| Formula | System | Functional | Remark | Result |
|---|---|---|---|---|
| gas-phase reaction WF6 + SiCl(OSiH3)3 → WClF5 + SiF(OSiH3)3 | second reactant: a molecular model of a chloride; surface modeled: silica | CCSD(T)//ωB97X-D3(BJ) | not checked against measurements | enthalpy change of the reaction at 298 K -17.2 kJ mol⁻¹ |
| gas-phase reaction cyclo[C(CH(CH3)2)CH2CH2C(CH3)CHCH] → cyclo[C(CH(CH3)2)CHCH2C(CH3)CHCH] + H | - | r2SCAN+rVV10//PBE0-D3(BJ) | not checked against measurements | reaction enthalpy Δ$_r$H at T = 298 K 289.7 kJ mol⁻¹ |
| the gas-phase reaction GaEt3 + NH3 → GaEt2(NH2) + C2H6 | - | ωB97M-V//PBE0-D3(BJ) | not checked against measurements | reaction enthalpy ΔH$_r$ at T = 298 K -69.8 kJ mol⁻¹; G(products) − G(reactants) at 298 K and 1 bar -69 kJ mol⁻¹; G(products) − G(reactants) at 500 K and 1 bar -70 kJ mol⁻¹; G(products) − G(reactants) at 700 K and 1 bar -72 kJ mol⁻¹ |
| gas-phase abstraction from Zn(C$_2$H$_5$)$_2$ by atomic hydrogen to form Zn(CH$_3$CH)(C$_2$H$_5$) and H$_2$ | - | r2SCAN-D4//ωB97X-D3(BJ) | - | enthalpy change of the reaction at 298 K -52.4 kJ mol⁻¹ |
| the gas-phase reaction Cu(hfac)2 + HF → CuF(hfac) + Hhfac | hfac: hexafluoroacetylacetonato | r2SCAN-D4//PBE0-D3(BJ) | not checked against measurements | reaction enthalpy ΔH$_r$ at T = 298 K 103.6 kJ mol⁻¹ |
| gas-phase reaction Al(CH3CH(CH3)O)I2 → Al(CH3CHO)I2 + CH3 | - | PBE0-D3(BJ) | not checked against measurements | reaction enthalpy Δ$_r$H at T = 298 K 349.3 kJ mol⁻¹; reaction entropy at 298 K and 1 bar 175 J/(mol K) |
| gas-phase reaction GeEtCl3 → GeHCl3 + C2H4 | - | PBE0-D3(BJ) | not checked against measurements | reaction enthalpy ΔH$_r$ at T = 298 K 156.8 kJ mol⁻¹; reaction entropy at 298 K and 1 bar 146 J/(mol K) |
| gas-phase oxidative addition Rh(acac)(cod) + HCl → RhH(acac)(cod)Cl | acac: acetylacetonate, cod: 1,5-cyclooctadiene | r2SCAN-D4//ωB97X-D3(BJ) | the same calculation in ωB97M-V missed its lab check on transition metals' reaction enthalpies; a species has a lower, rearranged form | enthalpy change of the reaction at 298 K -16.3 kJ mol⁻¹ |
| the gas-phase reaction SiH3N(CH3)2 → SiHN(CH3)2 + H2 | - | CCSD(T)//PBE0-D3(BJ) | not checked against measurements | reaction enthalpy Δ$_r$H at T = 298 K 145.1 kJ mol⁻¹ |
| the gas-phase ligand exchange Ti(CH3)Cl3 + AlH3 → TiH(CH3)Cl2 + AlH2Cl | - | r2SCAN-D4//ωB97X-D3(BJ) | not checked against measurements | enthalpy change of the reaction at 298 K 35.5 kJ mol⁻¹ |
| gas-phase reaction RhF4 → RhF3 + F | - | r2SCAN+rVV10//PBE0-D3(BJ) | not checked against measurements | reaction enthalpy Δ$_r$H at T = 298 K 333.5 kJ mol⁻¹ |
| gas-phase reaction GeH3(NEt2) → GeH3(NHEt) + C2H4 | - | ωB97M(2)//PBE0-D3(BJ) | not checked against measurements | reaction enthalpy ΔH$_r$ at T = 298 K 74.6 kJ mol⁻¹ |
| the gas-phase ligand exchange Rh(C2H4)2(acac) + AlH3 → RhH(C2H4)2 + AlH2(acac) | acac: acetylacetonate | PBE0-D3(BJ)//ωB97X-D3(BJ) | not checked against measurements | enthalpy change of the reaction at 298 K -131.1 kJ mol⁻¹ |
| the gas-phase reaction MoH2Cp2 + Si(OH)(NH2)3 → MoH(OSi(NH2)3)Cp2 + H2 | second reactant: a molecular model of a silanol on nitride; surface modeled: silicon nitride | r2SCAN-D4//ωB97X-D3(BJ) | not checked against measurements | enthalpy change of the reaction at 298 K 10.6 kJ mol⁻¹ |
| gas-phase abstraction from Hf(CH$_3$O)$_4$ by atomic hydrogen to form Hf(CH$_3$O)$_3$(HCHO) and H$_2$ | - | ωB97M-V//ωB97X-D3(BJ) | this method missed its lab check on transition metals' reaction enthalpies | enthalpy change of the reaction at 298 K -38.9 kJ mol⁻¹; ΔG$_{rxn}$ (100 °C, 1 bar) -59.1 kJ mol⁻¹; ΔG$_{rxn}$ (200 °C, 1 bar) -65.0 kJ mol⁻¹; ΔG$_{rxn}$ (300 °C, 1 bar) -71.1 kJ mol⁻¹; ΔG$_{rxn}$ (400 °C, 1 bar) -77.4 kJ mol⁻¹ |
| the gas-phase reaction WOCl2 → WCl2 + O | - | ωB97M(2)//PBE0-D3(BJ) | not checked against measurements; a ground state's spin is unsure | reaction enthalpy Δ$_r$H at T = 298 K 755.0 kJ mol⁻¹ |
| reaction of VOCl$_3$ with Si$_2$H$_6$ to form VO(SiH$_3$)Cl$_2$ and SiH$_3$Cl in the gas phase | - | PW6B95-D3(BJ)//ωB97X-D3(BJ) | not checked against measurements; a species has a lower, rearranged form | enthalpy change of the reaction at 298 K 12.0 kJ mol⁻¹ |
| gas-phase reaction WCp2H2 + HF → WCpH2F + CpH | - | ωB97M-V//PBE0-D3(BJ) | not checked against measurements | reaction enthalpy ΔH$_r$ at T = 298 K 120.8 kJ mol⁻¹; G(products) − G(reactants) at 298 K and 1 bar 104 kJ mol⁻¹; G(products) − G(reactants) at 500 K and 1 bar 92 kJ mol⁻¹; G(products) − G(reactants) at 700 K and 1 bar 80 kJ mol⁻¹ |
| gas-phase reaction SiF(CH3)3 → C2H6 + SiFCH3 | - | r2SCAN+rVV10//PBE0-D3(BJ) | not checked against measurements | reaction enthalpy Δ$_r$H at T = 298 K 273.1 kJ mol⁻¹ |
| gas-phase reaction H2O + SiF(OSiH3)3 → HF + Si(OH)(OSiH3)3 | second reactant: a molecular model of a fluoride; surface modeled: silica | PW6B95-D3(BJ)//ωB97X-D3(BJ) | not checked against measurements | enthalpy change of the reaction at 298 K 41.1 kJ mol⁻¹ |
| the gas-phase reaction W(NtBu)2(NMe2)2 + NH3 → W(NtBu)2(NH2)(NMe2) + HNMe2 | - | ωB97M-V//PBE0-D3(BJ) | not checked against measurements | reaction enthalpy ΔH$_r$ at T = 298 K 11.1 kJ mol⁻¹; G(products) − G(reactants) at 298 K and 1 bar 4 kJ mol⁻¹; G(products) − G(reactants) at 500 K and 1 bar -2 kJ mol⁻¹; G(products) − G(reactants) at 700 K and 1 bar -9 kJ mol⁻¹ |
| gas-phase reaction SiH(NMe2)3 + H2O → SiH(NMe2)2(OH) + HNMe2 | - | ωB97M(2)//PBE0-D3(BJ) | not checked against measurements | reaction enthalpy ΔH$_r$ at T = 298 K -40.4 kJ mol⁻¹ |
| gas-phase reaction SnMe3(OtBu) → SnMe3(OH) + Me2C=CH2 | - | r2SCAN-D4//PBE0-D3(BJ) | not checked against measurements | reaction enthalpy ΔH$_r$ at T = 298 K 61.5 kJ mol⁻¹ |
| gas-phase reaction HfCpCl3 + cyclo[NHSiH2NHSiH2] → Hf(NHSiH2NHSiH2(cyclo[CHCHCHCHCH]))Cl3 | second reactant: a molecular model of a silazane ring of two Si; surface modeled: silicon nitride | r2SCAN-D4//ωB97X-D3(BJ) | not checked against measurements; the new group bends back onto the metal, which a surface may not allow; a structure keeps a stray imaginary mode | enthalpy change of the reaction at 298 K -25.4 kJ mol⁻¹ |